harmonic transition-state theory on rev-vdW-DF2 run on the reaction Al(CH3CH(CH2)CH3)2(acac)* → Al(CH3CH(CH2)CH3)2* + acac* on Al/Ir-terminated IrAl(110), acac: acetylacetonate (remark: this method missed its lab check on barriers; an earlier saddle may be higher; no saddle, and the path may rise further) finished: log10 of the forward rate constant in s⁻¹ (200 °C) = 8.7, log10 of the forward rate constant in s⁻¹ (300 °C) = 9.4, log10 of the forward rate constant in s⁻¹ (400 °C) = 9.9, log10 of the backward rate constant in s⁻¹ (300 °C, per site at unit coverages) = 9.1, log10 of the reaction probability per collision from the gas (300 °C) = 0.0
ωB97M-V//ωB97X-D3(BJ) run on gas-phase dissociative electron attachment e⁻ + GeMeBr → GeBr⁻ + CH3 (remark: not checked against measurements) finished: thermochemical threshold energy at 0 K = 1.36 eV
rev-vdW-DF2//r2SCAN+rVV10 run on amorphous Si₃N₄ with 4.3×10¹⁴ cm⁻² NH₂ and 4.3×10¹⁴ cm⁻² NH, reaction N-H* + HfCl4 → N-HfCl3* + HCl at a full inhibitor layer of dichlorodimethylsilane (bound by SiMe2Cl2 + H* → SiC2H6Cl* + HCl; 2.6 per nm²), less one molecule per cell,, 1.16 nm² cell (remark: not checked against measurements; its edge-sharing tetrahedra may be unusually reactive; one patch of a glass that a learned potential made; the slab has a lower form) finished: reaction energy (from the separated reactants to the separated products) = 0.12 eV
LDA run on an antiparallel bilayer of HfSe2 midway between AbC AcB and AbC BaC stacking, sites lettered from the bottom, anions in capitals, doped by two symmetric gates, carriers at 300 K, atoms held fixed (remark: not checked against measurements) finished: electronic free energy relative to AbC AcB stacking with 3×10¹³ holes per cm² = 12.09 meV per unit cell, electronic free energy relative to AbC AcB stacking with 1×10¹³ holes per cm² = 12.29 meV per unit cell, electronic free energy relative to AbC AcB stacking with 0.3×10¹³ holes per cm² = 12.28 meV per unit cell, electronic free energy relative to AbC AcB stacking with no carriers = 12.29 meV per unit cell, electronic free energy relative to AbC AcB stacking with 0.3×10¹³ electrons per cm² = 12.35 meV per unit cell, electronic free energy relative to AbC AcB stacking with 1×10¹³ electrons per cm² = 12.39 meV per unit cell
ωB97M(2)//PBE0-D3(BJ) run on gas-phase reaction SnCl3(NHiPr) → SnCl3(NH2) + propene (remark: not checked against measurements) finished: activation enthalpy at 298 K (one step) = 293.9 kJ/mol
rev-vdW-DF2 run on CHNH₂* dissociation to CHNH* + H* at the (111) surface of iridium finished: N-H distance in the transition state (breaking bond) = 1.46 Å, magnitude of the transition state's imaginary frequency (rigid slab) = 1430 cm-1, net Bader charge on the adsorbate in the transition state = -0.17 e, zero-point correction to the forward barrier = -0.24 eV
r2SCAN run on wurtzite AlN with Li on 12.5% of the cation sites and P on 12.5% of the cation sites, stress-free, one quasi-random Al36Li6P6N48 cell, single domain (remark: not checked against measurements) finished: piezoelectric constant e33 = 1.44 C/m², piezoelectric constant e31 = -0.56 C/m², piezoelectric constant e15 = -0.31 C/m², piezoelectric constant e31,f of a clamped film = -1.08 C/m²
PBE0-D3(BJ)//ωB97X-D3(BJ) run on dissociative electron ionisation of an isolated PdO₂ molecule into PdO⁺, atomic oxygen and 2 outgoing electrons (remark: not checked against measurements; a ground state's spin is unsure) finished: thermochemical threshold energy at 0 K = 11.47 eV